## (0001)-oriented wurtzite-phase ZnO, surface-hydroxylated to 5.6 bridging OH groups/nm², N atom (in C6H6N; bonded to H and C, and to Zn of the surface) of the adsorbed product of the step OH* + aniline → NHPh* + H2O, coverage 0.92 × 10¹⁴ cm⁻²
PBEsol ΔSCF on r²SCAN+rVV10 geometries results
remark: the slab has an unscreened polarization field; the slab's own field lowers the top's lines by roughly 0.2 eV against the substrate's; the product may have lower forms
N 1s XPS peak position on a binding-energy scale zeroed at the adsorbate-free surface's vacuum level and calibrated with one measured line: 400.95 eV

## aq. reaction producing CH3COOH + Ge(OH)2(SiH3)(OSiH3) from CH3C(O)OOH + Ge(OH)2(SiH3)2, purely implicit solvation in pure water, undissociated molecules at 1 M
r²SCAN-D4/SMD//B3LYP-D4 results
remark: checked against only a few measurements
ΔG at 25 °C: -442.7 kJ mol⁻¹

## amorphous InGaZnO4 bearing 6.9 OH groups per square nanometer, surface O atom (bonded to 2 H and 2 Zn; donating an H bond to F, donating an H bond to O; 0.1 Å below the adsorbate-free surface's top heavy atom) beside reacted MoF6 (turned into F6MoO (with O from the slab, on In and Zn)), coverage 0.86 × 10¹⁴ cm⁻²
r²SCAN ΔSCF on r²SCAN+rVV10 geometries results
remark: its lab check passed, but had no case like this; one small patch, and a learned potential made the glass; the surface is metastable, as it has a lower form; other products may be lower
O 1s XPS peak position on a binding-energy scale zeroed at the adsorbate-free surface's vacuum level and calibrated with one measured line: 538.60 eV
O 1s chemical shift referenced to the substrate's own O 1s line: 4.05 eV
initial-state component of the O 1s binding energy shift with respect to the substrate line: 2.31 eV
O 1s core-level shift from the substrate line (final-state part only): 1.74 eV

## dissociation of adsorbed SiCHCH2 into CH2CH* and Si* on Al-terminated θ-CuAl2(001)
optB88-vdW//rev-vdW-DF2 results
remark: the same calculation in rev-vdW-DF2 missed its lab check; the surface itself rearranges
transition-state energy relative to the adsorbed reactant: 0.60 eV